Simulation summary

We ran r2SCAN+rVV10 on the etch step (*O)3Si(OCH3) + H2O(g) → (*O)2Si(OCH3)(OH) + *OH (H2O breaking the Si-O back bond) on OCH3-terminated α-cristobalite SiO2(101) at 4.9 OCH3 nm⁻² (1.63 nm² supercell) and found that its HOMO level of the slab before the etch step (E_vac = 0) is -6.72 eV, its E_LUMO − E_vac of the slab before reaction is -0.48 eV and its change in outward dipole moment per cell from the initial surface to the transition state is 0.08 e Å.
We ran HSE06 ΔSCF on r2SCAN+rVV10 geometries on a surface Si atom (bonded to Si and 2 Ge, and to Cl and Ti of the adsorbate; 0.7 Å below the adsorbate-free surface's top heavy atom) beside reacted TiCl4 (split into Cl3Ti (on Ge and Si) and Cl (on Si)) on uncovered (100) face of Si0.5Ge0.5, reconstructed into asymmetric dimers with primitive (2×2) periodicity (at a coverage of 0.82/nm²) (remark: its lab check passed, but had no case like this; one random arrangement of the alloy; other products may be lower) and found that its Si 2p3/2 binding energy (referenced to the vacuum level of the adsorbate-free surface, calibrated to one measured line) is 105.15 eV and its XPS chemical shift of Si 2p3/2 from the substrate component is 0.92 eV.
When an In atom (bonded to 6 O; 3.72 Å from the defect) at an O vacancy holding two H (charge +2; as one H on metal and a hydroxyl; the missing O was bonded to 3 In and 1 Ga; nearest metals In at 2.1 Å, Ga at 2.2 Å, In at 2.2 Å, In at 2.5 Å and In at 3.4 Å) in amorphous indium-gallium oxide (3:1 In:Ga) is calculated with HSE06 on r2SCAN geometries (remark: such values missed their lab check, which had only other elements; a learned potential made the glass), the quadrupole coupling constant C_Q of ¹¹⁵In is 175 MHz.
When a shorted capacitor of polar (Pca21) Hf0.5Zr0.5O2 (111) between Pt(111) electrodes (10 cation planes thick, ordered alloy, fcc Pt strained to fit the film, abrupt single-domain model, polarization counted from cubic fluorite) is calculated with r2SCAN+rVV10 (remark: not checked against measurements; an electrode reconstructed), the P_z(mid-film structure) − P_z(cubic fluorite) at zero field is 31.9 μC/cm2, the electric displacement field (D) at the film midplane is 31.8 μC/cm2 and the relative change in out-of-plane lattice spacing from bulk to film center at the same in-plane lattice is 0.0 %.
When perovskite BaTiO3:La,Ga (1 La_Ba + 1 Ga_Ti per 8 f.u.) (single quasirandom supercell, fully relaxed at zero pressure, R3m phase, pseudocubic lattice parameters a ≤ b ≤ c) is calculated with r2SCAN+rVV10 (remark: not checked against measurements; includes local shifts around the defects), the mean polar displacement Δ_Ti along a is 0.073 Å, the average polar displacement of Ti along b is 0.073 Å and the average polar displacement of Ti along c is 0.073 Å.
We ran r2SCAN ΔSCF on r2SCAN+rVV10 geometries on an O atom (in C2H6InO3; bonded to H and O; donating an H bond to O) of the adsorbed product of the step O-InMe2* + O3 → O-InMe(CH2-OOOH)* (earlier: InMe3 binds at O-H and loses Me as CH4) on hydroxylated bixbyite In2O3(111), with 3.4 bridging OH per nm² (coverage 0.56 per nm²) (remark: not checked against measurements; the product may have lower forms; less sure, as electrons probably drifted into a level that the hole pulls down) and found that its O 1s core-level shift with respect to O bound to another O in gaseous O3 is -4.17 eV and its screening contribution to the O 1s binding energy shift vs. O bonded to O in gaseous O3 is -2.69 eV.
We ran r2SCAN molecular dynamics on the antimony recoil atom in cubic AlSb (F-43m, cubic) (24.8 eV PKA bonded to 4 Al, 144-atom supercell, 0 K, recoil along [-0.08 -1 -0.75], 33° from the direction to a bonded neighbor, impact parameter 0.7 Å relative to the Sb atom 4.3 Å ahead, single trajectory) and found that its displacement of the primary knock-on atom from its lattice site at 8.43 fs is 0.52 Å, its displacement of the primary knock-on atom from its lattice site at 10.27 fs is 0.64 Å, its displacement of the primary knock-on atom from its lattice site at 16.02 fs is 0.97 Å, its displacement of the primary knock-on atom from its lattice site at 24.36 fs is 1.41 Å, its displacement of the primary knock-on atom from its lattice site at 34.54 fs is 1.90 Å and its displacement of the primary knock-on atom from its lattice site at 50.97 fs is 2.56 Å.
When polar orthorhombic (Pca21) Hf0.5Zr0.5O2 with Ce on 12.5% of the cation sites ((111) film at -2% biaxial strain, one quasi-random Hf14Zr14Ce4O64 cell, uniform polarization reversal with oxygen crossing the cation planes, through Pbcm) is calculated with LDA (remark: not checked against measurements), the energy barrier to polarisation reversal, ΔE_b is 136.2 meV per formula unit, the total energy change on polarization reversal with the dopant configuration frozen is 9.1 meV per formula unit and the ferroelectric polarization P_s along c, half of the total reversal 2P_s is 70.7 μC/cm2.
We ran HSE06 on V_O with added N near the a-HfO2/a-InGa3Zn2O8 interface (0.2 Å from interface 1 on the amorphous HfO2 side) (remark: one site in one model; shallow levels aren't counted; includes a wider rearrangement of the stack; a more oxidized form may be more stable) and found that its thermodynamically stable charge state with E_F at the valence band maximum of amorphous InGa3Zn2O8 is 5 e.
When the gas-phase ligand exchange ScHCl2 + BH3 → ScH2Cl + BH2Cl is calculated with collision-limit rate theory on ωB97M-V//ωB97X-D3(BJ) (remark: not checked against measurements; no saddle was found, and the real rate may be far lower; the pair may be trapped as a complex), the log10 of an upper bound on the fraction of collisions that lead to reaction at 100 °C in the high-pressure limit is -16.9, the log10 of an upper bound on the fraction of collisions that lead to reaction at 200 °C in the high-pressure limit is -13.2, the log10 of an upper bound on the fraction of collisions that lead to reaction at 300 °C in the high-pressure limit is -10.8 and the log10 of an upper bound on the fraction of collisions that lead to reaction at 400 °C in the high-pressure limit is -9.1.
When dissociation of adsorbed cyclo[CCCH2CH2CCCHCH] into cyclo[CCCH2CHCCCHCH]* and H* on Ir(100) is calculated with optB88-vdW//rev-vdW-DF2 (remark: the same calculation in rev-vdW-DF2 missed its lab check), the activation barrier relative to the adsorbed reactant is 1.01 eV.
We ran HISS on an O vacancy near the interface of HfO2/SiO2 on Si(001) (model 2) (d = 4.6 Å on the amorphous HfO2 side of interface 3 (second SiO2/HfO2 interface), coordinated by 3 Hf) (remark: one site in one model; one charge is only metastable; a lower structure may be missing; the same calculation in HSE06 missed its lab check) and found that its +2/0 CTL with respect to the VBM of Si is 1.62 eV.
We ran RPBE on rescaled r2SCAN geometries on a free-standing 1.01 nm diameter [0001] nanowire of NbSi2 (P6222) (36 atoms per repeat, as Nb12Si24) (remark: not checked against measurements; partly reconstructed from the ideal cut) and found that its energy per atom relative to the bulk crystal at 0 K is 0.697 eV/atom and its excess energy per unit nominal surface area at 0 K is 1.89 J/m2.
When the orthorhombic antipolar polymorph of ZrO2 with Pbca symmetry (epitaxial constraint: polar phase (011), biaxial strain -1%, orientation chosen by lowest energy for this phase) is calculated with LDA (remark: not checked against measurements), the ΔE vs. polar Pca21 film is -14.9 meV per formula unit.
We ran r2SCAN+rVV10 on an S atom (in F3S; bonded to 3 F, and to O of the surface) of reacted SF4 (split into F3S (on O) and F (on Al)) on clean α-Al2O3(0001) surface (at a coverage of 0.73/nm²) (remark: other products may be lower) and found that its shortest S-F bond distance is 1.54 Å, its distance from S to its farthest bonded F neighbor is 1.60 Å, its S–O bond length to the surface is 2.10 Å and its height z (z = 0 at the top heavy atom of the adsorbate-free surface) is 1.9 Å.
When the band of the Ge-Si stretch of SiH2 bonded to Cl and Ge (one mode per cell) at the reacting site after the step SiH3Cl(g) → SiH2Cl* + H* (at neighbouring atoms of two dimers in one row (bare Si and bare Ge)) on clean Si(001)-(2×1) surface (2.4 nm² supercell) is calculated with PBEsol (remark: the product may have lower forms), the harmonic frequency ω is 344 cm⁻¹.